Computed values

Within r²SCAN, Ta2NbMn9 [No. 1] is found to have a shortest Mn–Mn distance of 2.36 Å, a first-neighbor distance r(Nb–Mn) of 2.76 Å and a first-neighbor distance r(Ta–Mn) of 2.78 Å. Within r²SCAN+U, Mn2IrO6 [No. 58] is found to have a first-neighbor distance r(Mn–O) of 1.93 Å and a first-neighbor distance r(Ir–O) of 1.96 Å.